DFT results

triclinic LaTi7Ta8C16 (space group P-1, no. 2)
functional: r²SCAN
K0: 270 GPa

Ba2Sc2O5 (space group Pbam)
functional: G0W0 with the Bethe-Salpeter equation (from r²SCAN)
lowest G₀W₀-BSE excitation energy at Q = 0: 4.04 eV
calculated electron–hole binding energy counted in the optical gap E_opt: 0.68 eV

trigonal Ge2Sb2Se5 (space group P-3m1, no. 164)
functional: r²SCAN+D4
cell volume per atom: 25 A^3/atom

orthorhombic Al2Te2Se (space group Imm2, no. 44)
functional: HSE
calculated minimum direct energy gap: 2.70 eV